Computed values

Compound; System; Functional; Remark; Result
oxygen vacancy near the a-HfO2/a-InGa3Zn2O8 interface; 0.7 Å into the amorphous InGa3Zn2O8 from interface 2, total charge +2, reaction: H in the O vacancy + H on a nearby anion → the vacancy + H2; HSE06; "one path at one site in one model; the reactants have a lower arrangement; the start differs between HSE06 and r2SCAN; not checked against measurements"; "forward activation energy 0.78 eV; energy of reaction (final minus initial state) 0.61 eV"
O vacancy near the SiO2/4H-SiC interface on the polar basal-plane faces; 0.4 Å into the amorphous SiO2 from interface 2, the C face, (000-1), of 4H-SiC against SiO2, total charge 0, reaction: Si-C + H2 → Si-H + H-C; r²SCAN; "one path at one site in one model; not checked against measurements"; "forward activation energy 0.79 eV; reverse activation energy 2.70 eV; energy of reaction (final minus initial state) -1.92 eV"
a Ge dangling bond (backed by three Ge) near the interface of HfO2 on Ge(001); 0.7 Å into the Ge from interface 2, the lower (001) face of Ge against HfO2, total charge +1, reaction: Ge-H + H on an anion → bare Ge + H2; HISS; "one path at one site in one model; the H2 is bound to the site; a doubtful saddle; no saddle lies above both ends; not checked against measurements"; forward activation energy 2.66 eV
normal Ga-O bond near the interface of a-HfO2 on a-InGaZnO4; 1.4 Å into the amorphous InGaZnO4 from interface 1, total charge 0, reaction: among the atoms of Ga-O + H2, a step that breaks Ga-H, Ga-H and O-H and forms Ga-H, Ga-H and O-H; HISS; "one path at one site in one model; a more direct path may be much lower; not checked against measurements"; "forward activation energy 0.92 eV; reverse activation energy 1.34 eV"
an N vacancy near the interface of Al2O3 on GaN(0001); 0.9 Å into the GaN from interface 2, the N face, (000-1), of GaN against Al2O3, total charge +2, reaction: H in the N vacancy → the vacancy + H on a nearby anion; r²SCAN; "one path at one site in one model; not checked against measurements"; forward activation energy 2.00 eV
regular O atom near the a-Al2O3/a-InGaZnO4 interface; 1.6 Å into the amorphous InGaZnO4 from interface 2, total charge +1, reaction: O-H → H on another O, sought towards the channel's middle; r²SCAN; "one path at one site in one model; an end point may not be fully relaxed; may include a change elsewhere in the stack; the reactants have a lower arrangement; not checked against measurements"; forward activation energy 0.04 eV
threefold-coordinated N with a dangling bond (bonded to three Ga) near SiO2/GaN interfaces on polar GaN faces; 1.0 Å into the GaN from interface 2, the N face, (000-1), of GaN against SiO2, total charge 0, reaction: among the atoms of N-H + H′2, a step that breaks H-H and forms N-H and Si-H; HISS; "one path at one site in one model; a more direct path may be much lower; not checked against measurements"; "forward activation energy 0.90 eV; reverse activation energy 0.94 eV"
trivalent silicon defect bonded to three oxygen atoms near the SiO2/Si(110) interface in model 2; 3.5 Å into the amorphous SiO2 from interface 1, total charge 0, reaction: Si• + H2 → Si-H + H; HSE06; "one path at one site in one model; this method missed its lab check"; "forward activation energy 0.62 eV; reverse activation energy 0.25 eV; energy of reaction (final minus initial state) 0.37 eV"
missing O atom near the interface of amorphous SiO2 with amorphous InGaZnO4, atomistic model 2; 1.8 Å into the amorphous SiO2 from interface 2, total charge +1, reaction: H in the O vacancy → the vacancy + H on a nearby anion; r²SCAN; "one path at one site in one model; not checked against measurements"; "forward activation energy 2.27 eV; reverse activation energy 0.35 eV; energy of reaction (final minus initial state) 1.92 eV"
Si_2O≡Si• defect near the interface of the La-doped HfO2/SiO2/Si(001) stack; 0.4 Å into the Si from interface 4, the lower (001) face of Si against SiO2, total charge 0, reaction: Si• + H2 → Si-H + H; HSE06; "one path at one site in one model; the released atom ends up bonded, not free; this method missed its lab check"; "forward activation energy 1.05 eV; reverse activation energy 1.57 eV; energy of reaction (final minus initial state) -0.53 eV"
threefold-coordinated Ga with a dangling bond, bonded to two As and one O, near the interface of Al2O3 on the Ga-terminated GaAs(001) surface; 0.8 Å into the GaAs from interface 1, the upper cation-terminated (001) face of GaAs against Al2O3, total charge +1, reaction: Ga-H + H in a bond of the channel → bare Ga + H2; HISS; "one path at one site in one model; the bonds that change differ from those named; the reactants have a lower arrangement; not checked against measurements"; "forward activation energy 1.18 eV; energy of reaction (final minus initial state) -0.07 eV"
oxygen vacancy (V_O) in the vicinity of the Si4O5N2/Si(001) interface; 0.3 Å into the amorphous Si4O5N2 from interface 1, total charge 0, reaction: Si-Si + NH3 → Si-NH2 + H-Si; r²SCAN; "one path at one site in one model; an end point may not be fully relaxed; more than one step, with one saddle converged; not checked against measurements"; "forward activation energy 2.04 eV; reverse activation energy 2.74 eV"